First-principles data

formula; symmetry; case; theory; remark; mean phonon-defect scattering rate from the force-constant change alone (2 THz) [ns⁻¹]; mean phonon-defect scattering rate from the force-constant change alone (3 THz) [ns⁻¹]; mean phonon-defect scattering rate from the force-constant change alone (4 THz) [ns⁻¹]; mean phonon-defect scattering rate from the force-constant change alone (6 THz) [ns⁻¹]; mean phonon-defect scattering rate from the force-constant change alone (8 THz) [ns⁻¹]; mean phonon-defect scattering rate from the force-constant change alone (12 THz) [ns⁻¹]
4H-SiC; P6_3mc; substitutional B on the C site, 4H, C(k) site, q = -1, defect concentration 1×10²⁰ cm⁻³, free-carrier scattering neglected; PBEsol (partly with r2SCAN force constants) + T-matrix and Boltzmann transport; "the same calculation in r2SCAN missed its lab check on dopants that give free carriers; the defect's scattering is probably a little low; the change in the bonds probably reaches beyond the atoms calculated"; 0.016; 0.079; 0.26; 1.8; 15; 19